First-principles data

Crystal & Case & Method & Remark & Lower-bound log₁₀ uptake-rate ratio, TiSi₂(001)/SiO₂, at 150 °C & Upper end of the estimated range of log10 of the TiSi₂(001)-to-SiO₂ uptake rate ratio at 150 °C \\
\hline
bare C54-TiSi₂(001) surface relative to amorphous SiO₂ (OH density 4.1 nm⁻²) & initial uptake of Hf(NO3)4 with no inhibitor, gas-phase precursor at a pressure of 10 Pa & transition-state theory on r2SCAN+rVV10 (no better than guessing on published processes) & this method missed its lab check on sticking probabilities; first steps on ideal surfaces, not a film's selectivity; one patch of a glass that a learned potential made; the limits are for a further step that takes 1 s or no time; the slab has a lower form; this approach missed its lab check on selectivity; uptake on TiSi2(001) may be too high & 0.0 & 1.8 \\